Simulation summary

VNi, (110) film, approximately 9 Å thick, {100} in cubic notation, with platinum replacing the outermost nickel by DFT-PBEsol => mean distance to the nearest neighbour 2.517 Å, height between the outermost atoms 7.289 Å, distance from a replaced site to the nearest atom of the rest of the film 2.550 Å
V3Ir (Fm-3m), (110) surface, 8.4 Å film by DFT-r2SCAN => mean distance to the nearest neighbour 2.519 Å, distance between the film's outermost nuclei 6.255 Å, shortest distance between two atoms 2.483 Å
MnSnSe₄ (#10), sheet, 1 monolayer by r²SCAN+rVV10 => mean distance to the nearest neighbour 2.545 Å, height between the outermost atoms 3.042 Å, lattice constant a 3.696 Å, lattice constant b 6.408 Å
CsUAgSe3 (Cmcm), (110) surface, 12.1 Å film by DFT-PBEsol => mean distance to the nearest neighbour 2.751 Å, distance between the film's outermost nuclei 10.89 Å, shortest distance between two atoms 2.492 Å
TbIr₂B₂ (#70), (010) surface, 4.6-Å-thick slab by DFT-PBEsol => mean distance to the nearest neighbour 2.134 Å, distance between the film's outermost nuclei 3.269 Å, shortest distance between two atoms 1.956 Å
VIrCuGa, (110) film, approximately 10 Å thick, with Ag on the outermost Cu sites by DFT-PBEsol => mean distance to the nearest neighbour 2.493 Å, height between the outermost atoms 9.816 Å, distance from a replaced site to the nearest atom of the rest of the film 2.659 Å
MgTaRh₂ (#123), (110) surface, 8.6-Å-thick slab by DFT-PBEsol => mean distance to the nearest neighbour 2.634 Å, distance between the film's outermost nuclei 6.905 Å, shortest distance between two atoms 2.524 Å
Mg₃Y₃IrPt₂ (#189), (101̄0) surface, 18.9-Å-thick slab by DFT-r2SCAN => mean distance to the nearest neighbour 2.791 Å, distance between the film's outermost nuclei 17.52 Å, shortest distance between two atoms 2.654 Å
CsPb2F5 (I4/mmm), (100) surface, 11.8 Å film by DFT-HSE06 => mean distance to the nearest neighbour 2.421 Å
ZrRu₂Si₂ (#139), (100) surface, 4.1-Å-thick slab by DFT-r2SCAN => mean distance to the nearest neighbour 2.434 Å, distance between the film's outermost nuclei 2.463 Å, shortest distance between two atoms 2.350 Å
RuIr₃Co (#12), (001) surface, 10.1-Å-thick slab by DFT-PBEsol => mean distance to the nearest neighbour 2.569 Å, distance between the film's outermost nuclei 8.158 Å, shortest distance between two atoms 2.543 Å
La₂NiAu₂ (#12), (010) surface, 8.0-Å-thick slab by DFT-r2SCAN => mean distance to the nearest neighbour 2.644 Å, distance between the film's outermost nuclei 6.451 Å, shortest distance between two atoms 2.556 Å